Compound, Space group, Theory, Result, experiment
Ta₇Tl₂C₆, "P-3m1, trigonal", DFT (r2SCAN), density 14.48 g/cc; E_coh 7.55 eV atom⁻¹; N(E_F) 0.264 per eV per atom, -
beta-MoB, -, DFT (r2SCAN), density 8.60 g/cc; energy relative to competing phases 12 meV atom⁻¹; E_coh 6.41 eV atom⁻¹; N(E_F) 0.43 per eV per atom, "density = 8.5 g/cm³ (β, orthorhombic)"
AcSi₂, "P6/mmm, hexagonal", DFT-PBEsol, density 6.86 g/cc; energy relative to competing phases 26 meV atom⁻¹; N(E_F) 0.73 per eV per atom, -
AgZn₃AlTeS₄, "P1, triclinic", DFT (r2SCAN), density 4.45 g/cc; energy relative to competing phases 59 meV atom⁻¹; E_coh 3.31 eV atom⁻¹, -
Rb₂GdScO₄, "P2/m, monoclinic", r2SCAN+rVV10, density 5.68 g/cc; E_coh 5.63 eV atom⁻¹, -
Ag13Ta12N11, P-6m2, DFT (r2SCAN), density 12.85 g/cc; energy relative to competing phases 50 meV atom⁻¹; E_coh 5.94 eV atom⁻¹; N(E_F) 0.13 per eV per atom, -
Zn23SnTe24, P-4m2, r2SCAN+rVV10, density 5.64 g/cc; energy relative to competing phases 32 meV atom⁻¹; E_coh 2.60 eV atom⁻¹, -
Mg₂WMoN₄, "Pbcm, orthorhombic", DFT (r2SCAN), density 8.25 g/cc; energy relative to competing phases -4 meV atom⁻¹; E_coh 5.60 eV atom⁻¹, -
NaAg₃Th₂O₆, "C2/m, monoclinic", DFT (r2SCAN), density 6.81 g/cc; energy relative to competing phases 131 meV atom⁻¹; E_coh 5.47 eV atom⁻¹, -
K₃TaSe₄, "Pmn2₁, orthorhombic", r2SCAN+rVV10, density 3.39 g/cc; energy relative to competing phases 88 meV atom⁻¹; E_coh 3.96 eV atom⁻¹, -
δ′-Ti2N, I41/amd, DFT-PBEsol, density 4.93 g/cc; energy relative to competing phases 17 meV atom⁻¹; N(E_F) 0.40 per eV per atom, Ti2N (P42/mnm): density = 4.913 g/cm³ (X-ray density)
Pd₅As, "C2/m, monoclinic", DFT (r2SCAN), density 11.12 g/cc; energy relative to competing phases -17 meV atom⁻¹; E_coh 4.17 eV atom⁻¹; N(E_F) 0.49 per eV per atom, "Pd5As (monoclinic): density = 11.33 g/cm³ (single crystal, measured density)"
InGa₃N₄, "Cm, monoclinic", r2SCAN+rVV10, density 6.42 g/cc; energy relative to competing phases 54 meV atom⁻¹; E_coh 4.38 eV atom⁻¹, -
Mn₈Ge, "Cmcm, orthorhombic", DFT (r2SCAN), density 6.43 g/cc; E_coh 3.34 eV atom⁻¹; N(E_F) 0.462 per eV per atom, -
Al₆Ge₅, "R-3c, rhombohedral", DFT (r2SCAN), density 3.95 g/cc; E_coh 3.68 eV atom⁻¹, -
HfS₂, "P6₃mc, hexagonal", r2SCAN+D4, density 5.83 g/cc; energy relative to competing phases -88 meV atom⁻¹, "HfS2 (hexagonal, P-3m1): density = 6 g/cm³"
SiS₂, "P4₂/nmc, tetragonal", DFT-PBEsol, density 2.40 g/cc; energy relative to competing phases 67 meV atom⁻¹, SiS2 (Ibam): density = 2020 kg/m³ (298 K)
hexagonal Ga₂S₃, -, DFT (r2SCAN), density 3.56 g/cc; energy relative to competing phases -32 meV atom⁻¹; E_coh 3.70 eV atom⁻¹, "Ga2S3 (Cc): density = 3.7 g/cm³, cohesive energy = 3.92 eV per atom (heats of formation)"
PbTcO₃, "R-3c, rhombohedral", DFT (r2SCAN), density 9.29 g/cc; energy relative to competing phases 13 meV atom⁻¹; E_coh 5.02 eV atom⁻¹, -
CsNbO3, P4mm, r2SCAN+rVV10, density 5.14 g/cc; energy relative to competing phases 49 meV atom⁻¹; E_coh 5.95 eV atom⁻¹, -
Be2FeAl3O8, P21/m, r2SCAN+U, density 3.95 g/cc; energy relative to competing phases 9 meV atom⁻¹, -
VTcC, "Pca2₁, orthorhombic", DFT (r2SCAN), density 7.98 g/cc; E_coh 6.51 eV atom⁻¹; N(E_F) 0.614 per eV per atom, -
CsHf2V3O12, P213, DFT (r2SCAN), density 4.46 g/cc; energy relative to competing phases -26 meV atom⁻¹; E_coh 6.41 eV atom⁻¹, -
AgBiS2, R-3m, r2SCAN+rVV10, density 7.23 g/cc; energy relative to competing phases -3 meV atom⁻¹; E_coh 3.30 eV atom⁻¹, "AgBiS2 (matildite, P-3m1): density = 6.9 g/cm³ (measured density)"
YFe₃Ge₂, "P6/mmm, hexagonal", DFT (r2SCAN), density 7.20 g/cc; E_coh 4.61 eV atom⁻¹; N(E_F) 0.262 per eV per atom, -
Mg2Sn5Te8, P-3m1, DFT (r2SCAN), density 5.89 g/cc; energy relative to competing phases 35 meV atom⁻¹; E_coh 2.95 eV atom⁻¹; N(E_F) 0.43 per eV per atom, -
CuV₃O₉, "C2/c, monoclinic", DFT (r2SCAN), density 3.15 g/cc; energy relative to competing phases 76 meV atom⁻¹; E_coh 5.41 eV atom⁻¹, -
Zn₅Al, "P6₃/mmc, hexagonal", r2SCAN+rVV10, density 6.80 g/cc; energy relative to competing phases 29 meV atom⁻¹; E_coh 2.00 eV atom⁻¹; N(E_F) 0.28 per eV per atom, -
HfRu₃Al₂, "P-3m1, trigonal", DFT (r2SCAN), density 10.20 g/cc; energy relative to competing phases 23 meV atom⁻¹; E_coh 6.16 eV atom⁻¹; N(E_F) 0.69 per eV per atom, -
Rb₃₂AcTi₇O₃₁F, "P1, triclinic", DFT (r2SCAN), density 4.01 g/cc; energy relative to competing phases 17 meV atom⁻¹; E_coh 4.27 eV atom⁻¹, -
Y₂Mn₃Te₃O₁₈, "R-3c, rhombohedral", r2SCAN+rVV10, density 5.26 g/cc; energy relative to competing phases 17 meV atom⁻¹; E_coh 5.00 eV atom⁻¹, -
Zr₇N₈, "P-3m1, trigonal", DFT (r2SCAN), density 6.47 g/cc; E_coh 7.03 eV atom⁻¹; N(E_F) 0.228 per eV per atom, -